Computed values

With SCAN, we obtain for GaAlN$_{2}$ [#129] (2.5 GPa) (remark: doubtful: the cell isn't fully relaxed) a theoretical band gap E$_{g}$ of 2.65 eV.